First-principles data

NH-terminated TiN(111) (1 ML of NH on the sites of the next N layer), C atom (bonded to H, O and 2 C) of intact adsorbed AlMe2(OiPr), adsorbate coverage of 1.08 per nm²; r²SCAN+rVV10 (remark: an idealized termination); C-H bond distance: 1.10 Å; C-O bond distance: 1.41 Å; carbon–carbon bond length: 1.52 Å; z coordinate relative to the highest non-hydrogen atom of the slab without adsorbate: 3.6 Å
silanol-terminated SiO2 (α-cristobalite, (101) face) with 4.9 single ≡Si–OH sites per nm², Mo atom (in a molecule with no bond to the surface; bonded to 12 C) of intact adsorbed Mo(C6H6)2, adsorbate coverage of 0.61 per nm²; r²SCAN ΔSCF on r²SCAN+rVV10 geometries (remark: its lab check passed, but had no case like this; its calibration, in a metal, may not carry over; less sure for a transition metal in a compound); EB(Mo 3d5/2) (adsorbate-free surface E_vac = 0, calibrated to one experimental line): 232.60 eV
rhombohedral LaAlO3, Mg substituting for Al (Mg_Al), spin state with total moment 3 μB for defect charge +2 and 2 μB for defect charge +1; hybrid DFT (HSE06) (remark: such energies were too low in their lab check); vertical transition energy for radiative electron capture, initial charge state +2: 4.06 eV; E_abs for hole photoemission to the valence band from q = +2 (vertical): 1.41 eV
reactant complex of the gas-phase ligand exchange MoO2(acac)2 + Al(CH3)2Cl → MoO2(acac)Cl + Al(acac)(CH3)2, singlet; acac: acetylacetonate; ωB97X-V; O···Al separation in the additional bonding contact between the reactants: 1.92 Å; Mayer bond order of the additional O–Al bond between the two reactants: 0.51; net charge of the first reactant fragment from Hirshfeld population analysis: 0.34 e
bare Rh(111), Cl atom (bonded to Ga) of intact adsorbed GaCl3, coverage 1.01 per nm²; r²SCAN ΔSCF on r²SCAN+rVV10 geometries (remark: its lab check passed, but had no case like this; at best metastable, as a reacted form is lower; a charge-transfer final state, so the main line may lie higher); Cl 2p3/2 core-level binding energy relative to EF (calibrated against one experimental peak): 197.92 eV
m-ZrO2, C substituting for O (C_O), 3-fold Zr-coordinated O site, mean distance 2.09 Å, total magnetic moment 2 μB for q = +2 and 1 μB for q = +1, metastable configuration for q = +1; DD-r²SCAN (remark: one charge is never the lowest (negative U); the spin is unsure; such values missed their lab check); structural relaxation energy of the q = +2 state from the atomic positions of the q = +1 state: 1.10 eV; Huang–Rhys S of the final charge state +2 after a vertical transition at the geometry of charge state +1: 23; energy of the effective phonon mode at charge +2, 1D configuration coordinate for the +2/+1 transition: 41 meV; structural relaxation energy of the q = +1 state from the atomic positions of the q = +2 state: 1.05 eV; Huang–Rhys S of the final charge state +1 after a vertical transition at the geometry of charge state +2: 22; energy of the effective phonon mode at charge +1, 1D configuration coordinate for the +2/+1 transition: 40 meV
amorphous Ga-Zn mixed oxide with a molar Ga-to-Zn ratio of 1:5, O atom (neighbours Zn at 1.88 Å (which has 4 O), Zn at 1.89 Å (3 O), Zn at 1.95 Å (4 O), Zn at 2.09 Å (5 O); 2.82 Å from the defect) at interstitial H (charge -1; as H on metal; nearest metals Zn at 1.6 Å, Zn at 1.8 Å, Zn at 3.0 Å, Zn at 3.0 Å and Zn at 3.2 Å); HSE06 ΔSCF on r²SCAN geometries (remark: not checked against measurements; a learned potential made the glass; usually not the lowest form at this charge; without the cell's charged background, about 0.2 eV higher per unit of positive charge); O 1s binding energy relative to the average for oxygen in the defect-free film: -0.44 eV
ZrSi2 (Cmcm, orthorhombic), bound O–vacancy pair, with the vacancy on the Si site,, energetically most favorable Si site, O adjacent to 1 Si and 2 Zr; DFT (r2SCAN); closest O-Si contact: 1.73 Å; closest O-Zr contact: 2.17 Å; off-center displacement of O from the vacancy at the nearest ideal Si site: 0.87 Å
IrO2 (P42/mnm, tetragonal), Sn diffusing by the vacancy mechanism, on the Ir sublattice, in a pair with one Ir vacancy; optB86b-vdW on r²SCAN geometries (remark: not checked against measurements; a structure wasn't relaxed in its final electronic state; activation energies built on it missed their lab check); barrier to long-range 3D migration: 4.57 eV; E_saddle,max (solute hops) − E_min (solute–vacancy pair): 3.04 eV
single O2 molecule in an interstitial position in amorphous 2:1 Ga-Zn oxide, next to a void, where at charge 0 it settles as molecular O2 in the triplet state, both O atoms lacking bonds to metal cations; HISS (remark: a learned potential made the glass; not checked against measurements, and a related check on crystals missed; one site in one model); (−2/0) charge transition level below the CBM: 1.46 eV; (−1/0) charge transition level below the CBM: 1.37 eV; (−2/−1) charge transition level below the CBM: 1.55 eV
hydrolysis of the In–As bond in the InAs cluster model In(OH)2(H2O)-AsH2 by H2O in aqueous solution, hydrolysis pathway, in pure water, 3 extra water molecules treated explicitly; r²SCAN-D4/SMD//B3LYP-D4 (remark: this method missed its lab check; the change with temperature is unreliable; the metal has fewer neighbors than in many solids, so may react far more easily than its film; the metal may hold too few waters; ωB97M-V's barriers on metals are below measured ones); log10 of the pseudo-first-order Eyring rate constant per bond in s⁻¹ at 80 °C in pure water: -1.1
CH3OH* → CH3* + OH* on D0₂₃ ZrAl3(110) (Al-terminated); RPBE//rev-vdW-DF2 (remark: a lower path, on which other bonds change too, may exist); activation energy from the adsorbed reactant: 1.31 eV; saddle-point energy with respect to the gaseous reactant: 0.97 eV
Si on Ni's site in amorphous Ni50Ta50, mean over sites; RPBE on r²SCAN geometries (remark: the same calculation in r2SCAN missed its lab check; a learned potential made the glass; only 2 sites gave a value; sites were chosen for an easy hop of the host's atom); vacancy-hop activation energy relative to Ni self-diffusion (migration barrier difference minus binding energy): -0.03 eV
zinc-blende ZnS(110), with one H2S for each top Zn, a third of them split into SH and H, surface S atom (bonded to Zn, and to Ti of the adsorbate; accepting 2 H bonds from S; 0.1 Å below the adsorbate-free surface's top heavy atom) beside the adsorbed product of the step S-H* + TiCl4 → S-TiCl3* + HCl, coverage 0.82 per nm²; r²SCAN+rVV10 (remark: the surface is metastable, as it has a lower form; the product may have lower forms); S-Zn bond distance: 2.33 Å; bond length between surface S and adsorbate Ti: 2.20 Å; minimum H-to-acceptor distance in H-bonds accepted from sulfur donors: 2.50 Å
monoclinic Ga2O3, Be-In pair (Be_Ga–In_Ga), charge +1, spin 1, on the Ga site with 4 O at a mean 1.84 Å and the Ga site with 6 O at a mean 2.00 Å, about C1 symmetry, nucleus: Ga with 6 O at 1.91 to 2.11 Å, 4.19 Å from the atom with the most spin; r²SCAN on HSE06 geometries (remark: the sign means little, as η is near 1); e²qQ/h for ⁶⁹Ga: 13.8 MHz
H2O adsorbed on the Al/Ru-terminated RuAl(110) surface; rev-vdW-DF2; zero-point energy change on adsorption (ΔZPE): 0.07 eV; adsorbate net charge from Bader charge analysis: 0.03 e; work function change upon adsorption at one adsorbate per 1.01 nm²: -0.54 eV; harmonic ν_max of the adsorbate: 3696 cm-1
Hf(NH2)F3* → Hf(NH2)F2* + F* on Hf/N-terminated HfN(100); RPBE//rev-vdW-DF2 (remark: this method puts whole depositions too far uphill); reaction energy relative to isolated adsorbed species, without coadsorbate interactions: 0.16 eV
Ge-Ge bond of the SiGe cluster model Ge(SiH3)2(OH)-GeH3 undergoing oxidation by peroxyacetic acid in aqueous solution, 3 additional explicit water molecules, 1 M etchant, single-step oxidation; r²SCAN-D4/SMD//B3LYP-D4 (remark: this method missed its lab check); Gibbs energy of the transition state relative to the separated reactants (2 Ge-O bonds form, Ge-Ge breaks, O-O breaks and H transfer, 25 °C): 83.0 kJ/mol
H_i near the HfO2/GaAs(001) interface with Ga termination, 0.1 Å into the GaAs from interface 2, the lower cation-terminated (001) face of GaAs against HfO2, bonded to 1 O at charge +1, bonded to 1 Ga + 1 Hf at charge -1, Fermi level at the VBM of GaAs, against H2 molecules; DFT (r2SCAN) (remark: one site in one model; not checked against measurements); defect formation energy in charge state +1: 0.05 eV; defect formation energy in charge state -1: 1.50 eV
RhCl adsorbed on Al/Rh-terminated RhAl(110) precovered with 5.9 Al(CH3) per nm², 1.01 nm² cell; RPBE//rev-vdW-DF2 (remark: the same calculation in rev-vdW-DF2 missed its lab check on clean surfaces); formation energy relative to Rh(s), HCl(g) and H2(g): -0.86 eV; shift in adsorption energy vs. the clean surface (positive if weaker): -0.89 eV
single Cr adatom at a square-microfacet (A-type) step on the Ru(0001) surface; r²SCAN+rVV10 (remark: this method missed its lab check on metal adatoms; functionals disagree on its spin; the slab's magnetism may be an artefact); ΔE_ads at the bottom of the step, from the free atom (negative for exothermic adsorption): -4.039 eV
ligand-exchange pathway from HfHF3 + SiH4 to HfH2F2 + SiH3F in the gas phase; PW6B95-D3(BJ)//ωB97X-D3(BJ) (remark: not checked against measurements); enthalpy change from reactants to products at 298 K: 108.0 kJ/mol
bulk GaP (F-43m) in which Se substitutes for 6.25% of the P (N_Se = 1.5×10²¹ cm⁻³), periodic neutral impurities, r2SCAN lattice of the undoped host, spin-orbit coupling neglected; DFT (r2SCAN) (remark: not checked against measurements); doped-to-undoped band velocity ratio at the Fermi surface, corrected for supercell band folding: 1; unfolded spectral weight at the Fermi wave vector kF: 91 %; Se character of the band at the Fermi surface: 4.1 %; contribution of the replaced host atom to the band at the Fermi surface before doping: 2.5 %
pristine (10-10)-oriented slab of wurtzite-phase ZnO, Cl atom (in Cl2Ti; bonded to Ti, and to 2 Zn of the surface) of the adsorbed product of the step TiCl3* → TiCl2* + Cl* (earlier: TiCl4 dissociates at its bond to Cl), adsorbate coverage of 0.75 per nm²; PBEsol ΔSCF on r²SCAN+rVV10 geometries (remark: not checked against measurements; the product may have lower forms); Cl 2p3/2 binding energy minus that of Cl bonded to Ti in gaseous TiCl4: -1.42 eV